Simulation summary

We ran PBE on the (010) face of CoNiGe2 (cobalt nickel germanide) in Pmc21 (6.0 Å film) and found that its DOS within ~0.2 eV of EF is 0.479 states/eV per atom.
When intermetallic LuReNiAl in F-43m is calculated with vdW-DF, the DOS within ~0.2 eV of EF is 0.786 states/eV per atom and the Fermi velocity averaged over the Fermi surface is 4.060 10⁵ m/s.
When the (001) face of BaSi (barium silicide) in Cmcm (8.3 Å film) is calculated with SCAN, the DOS within ~0.2 eV of EF is 0.914 states/eV per atom.
When the intermetallic Ru3Ga4(001) surface in C2/m (4.8 Å film) is calculated with PBE, the DOS within ~0.2 eV of EF is 1.194 states/eV per atom.
When a sheet of TaTi2Se6 in C2/m (1 layer) is calculated with rev-vdW-DF2, the DOS within ~0.2 eV of EF is 0.460 states/eV per atom.
We ran PBE on the (11-20) face of LuRuS2 (lutetium ruthenium sulfide) in R-3m (7.7 Å film) and found that its DOS within ~0.2 eV of EF is 0.690 states/eV per atom.
We ran LDA on the intermetallic PdNi(10-10) surface in P-3m1 (4.6 Å film) and found that its DOS within ~0.2 eV of EF is 1.955 states/eV per atom, its electron spin polarization in an energy window around EF is -70.46 % and its maximum local spin moment is 0.815 μ_B.
When the (10-10) surface of TiPdGe in P-62m (7.6 Å film) is calculated with optB88-vdW, the DOS within ~0.2 eV of EF is 0.814 states/eV per atom.
We ran PBE on the (001) surface of IrO2 in Pa-3 (9.7 Å film) and found that its DOS within ~0.2 eV of EF is 0.743 states/eV per atom.
When the δ′-NbN(11-20) surface (4.5 Å film) is calculated with r²SCAN+D3(BJ), the DOS within ~0.2 eV of EF is 0.640 states/eV per atom.
When a film, in (110) orientation, of intermetallic KHg2 (about 11 Å thick, with In for the outermost Hg) is calculated with r2SCAN, the DOS within ~0.2 eV of EF is 0.543 states/eV per atom.
When dhcp Pd is calculated with PBEsol, the DOS within ~0.2 eV of EF is 2.132 states/eV per atom and the Fermi velocity averaged over the Fermi surface is 2.389 10⁵ m/s.
When the intermetallic CoNi2(0001) surface in P-3m1 (18.0 Å film) is calculated with PBEsol, the DOS within ~0.2 eV of EF is 1.250 states/eV per atom, the electron spin polarization in an energy window around EF is -74.51 % and the maximum local spin moment is 1.711 μ_B.
We ran r²SCAN+D3(BJ)-ATM on the (10-10) surface of Pt2Al3 in P-3m1 (14.6 Å film) and found that its DOS within ~0.2 eV of EF is 0.207 states/eV per atom.
When the L12 Fe3Pt(111) surface in Pm-3m (4.3 Å film) is calculated with r2SCAN, the DOS within ~0.2 eV of EF is 0.874 states/eV per atom, the electron spin polarization in an energy window around EF is -70.31 % and the maximum local spin moment is 3.193 μ_B.
We ran PBE on the (11-20) surface of Ge2Si3C3Sn2 in R3m (5.4 Å film) and found that its DOS within ~0.2 eV of EF is 0.471 states/eV per atom.